First-principles data

Crystal & System & Method & Ruthenium-carbon distance in the activated complex (bond being broken) [Å] & Magnitude of the imaginary vibrational wavenumber at the saddle point, slab kept rigid [cm⁻¹] & net QTAIM charge on the adsorbate in the transition state [e] & Zero-point energy correction to the forward activation energy [eV] \\
\hline
the reaction Ru(tmm)(CO)3* → Ru(CO)3* + tmm* on Ru(10-15) precovered with 11.8 H per nm² & 1.69 nm² cell, tmm: trimethylenemethane & rev-vdW-DF2 & 2.40 & 140 & -1.20 & -0.07 \\